Computed values

DFT (PBEsol) predicts that CuAl<sub>4</sub> (110) (Immm) (9.0 Å thick) has an average nearest-neighbour interatomic distance of 2.678 Å, a geometric slab thickness excluding atomic radii of 6.798 Å and a closest atom–atom distance of 2.592 Å.
rev-vdW-DF2 gives an isolated sheet of SnO (Pbcm) (number of layers: 1) an average nearest-neighbour interatomic distance of 2.144 Å, a thickness between the outermost atoms of 2.669 Å, a unit-cell parameter a of 4.478 Å and a b-axis length of 5.597 Å.
PET-OMat-S (machine-learned potential) predicts that Ni<sub>3</sub>Ge<sub>2</sub> (P-6m2) has a formation energy of -0.26 eV per atom.
PBE+D3 gives the (010) surface of Ba2Si3Ge (Imm2) (9.4 Å film) a vacuum work function of 2.83 eV.
DFT (PBEsol) predicts that GaAl<sub>2</sub>P<sub>2</sub>As (Cm) has an average electronic part of the relative permittivity of 9.554 and a directionally averaged long-wavelength refractive index of 3.091.
DFT (PBEsol) gives In at the Zn position in ZnAl<sub>2</sub>O<sub>4</sub> (Cmcm) (1-in-6 replacement) a substitution energy E<sub>sub</sub> of 2.46 eV.
DFT (PBE) gives N at the O position in SrHfCO (R3m) (1-in-7 replacement) (remark: doubtful: the moment doesn't fit the electron count, so bands are partly filled on this k-mesh) a net spin magnetization integrated over the cell of 0.711 μ_B and a highest spin moment of any atom of 0.056 μ_B.
optB88-vdW predicts that N substituting for C (site 4 of 5) in SiC (P3m1) (5% N) (remark: doubtful) has a net spin magnetization integrated over the cell of 0.099 μ_B and a highest spin moment of any atom of 0.009 μ_B.
DFT-LDA predicts that S-site Cl (Cl_S) (site 4 of 4) in molybdenum rhenium sulfide (Mo3ReS8) (No. 25) (1/16 substitution) (remark: doubtful: it includes the strain energy of another functional's geometry) has a substitution energy E<sub>sub</sub> of 0.89 eV.
DFT (PBE) predicts that ε-Cu<sub>3</sub>Sb has a unit-cell parameter a of 4.270 Å, a b-axis length of 5.475 Å, a unit-cell parameter c of 5.190 Å, a mass per unit volume of 8.551 g cm⁻³, an average nearest-neighbour interatomic distance of 2.631 Å and a closest atom–atom distance of 2.588 Å. Measurements on it find a = 5.46 Å (TiCu3 type, high-temperature, on the paper's own axes).
DFT (r2SCAN) predicts that CsTlSnF6 (P3m1) (remark: doubtful: it includes the strain energy of another functional's geometry) has a mixing energy relative to Tl<sub>2</sub>SnF<sub>6</sub> and Cs<sub>2</sub>SnF<sub>6</sub> in the P-3m1 structure of 12.85 meV per atom.
DFT-LDA predicts that Ba<sub>2</sub>Sr<sub>2</sub>IrRhO<sub>8</sub> (Amm2) (remark: doubtful: it includes the strain energy of another functional's geometry) has a formation energy of -2.42 eV per atom.